Computed values

Calculations on PtPbF6 (R-3) with HSE06 hybrid DFT yield a theoretical VBM–CBM gap of 4.2 eV.
Calculations on InAlPSb (P-4m2) with HSE06 hybrid DFT yield a theoretical VBM–CBM gap of 0.9 eV.
Calculations on BeZn4S3Te2 (R3m) (-2% biaxial strain in the (10-10) plane) with DFT (PBEsol) yield a theoretical VBM–CBM gap of 0.4 eV.
Calculations on Ga4Al2N3As3 (P-4m2) with DFT (PBEsol) yield a theoretical VBM–CBM gap of 0.0 eV.